DFT results

- CsK$_{4}$CuO$_{2}$Se (P4/mmm): MACE-MPA-0 (machine-learned potential) (remark: without LO-TO splitting) top optical phonon 625 cm⁻¹
- Hf2NbRu2Cu (P4mm): BEEF-vdW energy of formation -0.44 eV per atom
- ordered Ba$_{0.5}$Sr$_{0.5}$ZnSi$_{0.5}$Sn$_{0.5}$ (P3m1): HSE06 energy of formation -0.49 eV per atom
- LaAl (P6$_{3}$/mmc): PBEsol resistivity at 300 K 59.9 μΩ cm
- CaMg$_{2}$NP (P4/mmm): PET-OMat-S+D3(BJ) (machine-learned potential) elastic constant C44 57.17 GPa, Poisson's ratio (Hill average) 0.192, longitudinal speed of sound in a polycrystal 8.049 km/s, transverse speed of sound in a polycrystal 4.972 km/s, elastic Debye temperature 645.8 K
- La2ZrTaGe2 (Immm), on the lattice of La2HfZrGe2: PBEsol (remark: without LO-TO splitting) top optical phonon 199 cm⁻¹
- Rb$_{3}$LaCl$_{6}$ (R-3): HISS lowest optical phonon at the zone centre (negative if imaginary) 51.52 cm⁻¹
- Y3Rh2Ag (P4/mmm): rev-vdW-DF2 density of states within about 0.2 eV of the Fermi level 0.657 states/eV per atom
- ordered Mg$_{0.25}$Cd$_{0.75}$S (P-43m), -2.4% (001) biaxial strain, out-of-plane dimension fixed: r2SCAN calculated band gap 2.24 eV
- YbCo$_{2}$ (Fd-3m), +3% equibiaxial strain in (001): SOGGA (remark: 4f moments left out) net moment 0.75 μB per atom
- SrFe$_{2}$SiP (I4mm): PBEsol elastic constant C33 85.69 GPa, elastic constant C44 81.87 GPa, Poisson's ratio (Hill average) 0.174, longitudinal speed of sound in a polycrystal 5.813 km/s, transverse speed of sound in a polycrystal 3.651 km/s, elastic Debye temperature 477.1 K
- YSI (R-3m): HSE06+BSE binding energy of the lowest direct exciton 0.436 eV, energy of the lowest bright exciton 3.273 eV, refractive index at 589 nm with excitons 2.437